Calculated properties

Within r2SCAN, fcc Cu Σ5 (001) twist grain boundary containing In (Cu substitutional site, 1.1 Å off the boundary plane, 1 solute/0.64 nm²) (remark: this method missed its lab check) is found to have a segregation energy from a substitutional site in bulk Cu (negative if bound) of -0.44 eV.
Al-site Y complexed with Al-site Zn in aluminum nitride (AlN) (charge 0, spin 1/2, about Cs symmetry, nucleus: Y with 5 N at 2.14 to 2.82 Å, part of the defect, 2.17 Å from the atom with the most spin) was studied in r2SCAN on HSE06 geometries (remark: the isotropic part lacks core polarization), where its isotropic ⁸⁹Y hyperfine coupling a equals -5.22 MHz and its axial ⁸⁹Y hyperfine coupling b (A∥ = a + 2b) equals -8.48 MHz.